Simulation summary

We ran DFT-r2SCAN on tetragonal Ga4Au3Sr (space group P4/mmm, No. 123) and found that its g(EF) is 0.34 per eV per atom.
We ran DFT-r2SCAN on orthorhombic In4RuLa (space group Pmma, No. 51) and found that its g(EF) is 0.38 per eV per atom.
We ran DFT-r2SCAN on tetragonal Ta2HfN (space group P4/nmm, No. 129) and found that its g(EF) is 0.58 per eV per atom.
When monoclinic Ag4Ca3Si2 (space group C2/m, No. 12) is calculated with DFT-r2SCAN, the g(EF) is 0.52 per eV per atom.
We ran DFT-r2SCAN on orthorhombic CrGdB4 (space group Pbam, No. 55) and found that its g(EF) is 0.052 per eV per atom.
We ran DFT-r2SCAN on tetragonal AuPdSc (space group I4mm, No. 107) and found that its g(EF) is 0.54 per eV per atom.
We ran DFT-r2SCAN on orthorhombic SnInLi2 (space group Pmmn, No. 59) and found that its g(EF) is 0.22 per eV per atom.
When tetragonal AgPd2Co (space group P4/mmm, No. 123) is calculated with DFT-r2SCAN, the g(EF) is 0.74 per eV per atom.